Formula & Symmetry & System & measured & Functional & Remark & Result \\
\hline
tantalum pentoxide & C2/m & - & Ta2O5 (phase not stated): formation enthalpy -486 kcal/mol, or -3.011 eV/atom (298 K) & LDA & doubtful: it includes the strain energy of another functional's geometry & formation enthalpy -3.03 eV atom⁻¹ \\
TaSbO5 & P2/m & +1.2% biaxial strain in the (001) plane & - & PBEsol & - & longest Sb–neighbour distance in the first coordination sphere 2.073 angstrom; lattice strain perpendicular to the (001) planes -0.608 % \\
TiZr$_3$O$_8$ & Pmm2 & - & - & LDA & - & density 5.921 g/cm^3; nearest-neighbor distance averaged over all atoms 1.999 angstrom; lattice parameter a 3.514 angstrom; b lattice parameter 7.026 angstrom; c-axis length 5.107 angstrom; average distance from the Ti site to its 8 nearest neighbors 2.138 angstrom \\
In$_3$GaN$_4$ & P3m1 & -0.5% biaxial strain parallel to (0001) & - & PBEsol & - & strain-induced change in total energy 0.681 meV per atom; average in-plane stress (σ$_{xx}$ + σ$_{yy}$)/2 (tensile > 0) -1.355 GPa \\
Cd$_2$HgSeTe$_2$ & P3m1 & - & - & PET-OMat-S+D3(BJ) (machine-learned potential) & - & formation enthalpy -0.30 eV atom⁻¹ \\
Cs$_2$HgSe & Fm-3m & in the Cs$_2$HgTe lattice & - & PBEsol & - & shear modulus (VRH average) 5.55 GPa; Hill Young's modulus E$_H$ 13.65 GPa; C11 14.82 GPa; C12 5.26 GPa; C44 6.13 GPa \\
gallium phosphide & R-3m & - & GaP (F-43m): bulk modulus 88 GPa (293 K) & PBEsol & - & B$_0$ 78 GPa \\
WMoS$_4$ & P-6m2 & at p = 4 GPa & - & PBE+D3(BJ) & - & relative volume change -5.711 % \\
hexagonal tungsten disilicide & - & -4.5% biaxial strain parallel to (0001) & - & r2SCAN & - & calculated direct band gap 0.835 eV \\
YFe$_4$P$_2$ & P4$_2$/mnm & - & - & PBE & - & atomic volume 12.7 Å^3/atom \\
MgZnAl4O8 & F-43m & - & - & HSE06@PBE & - & calculated bandgap 6.38 eV \\
Sr$_2$TiRuO$_6$ & P4/mbm & +2% biaxial strain parallel to (001) & - & PBE & - & lattice parameter a 5.661 angstrom; c-axis length 7.875 angstrom; density 5.528 g/cm^3; nearest-neighbor distance averaged over all atoms 2.113 angstrom; shortest Ru–neighbor distance in the first coordination shell 1.995 angstrom; longest Ru–neighbour distance in the first coordination sphere 2.029 angstrom \\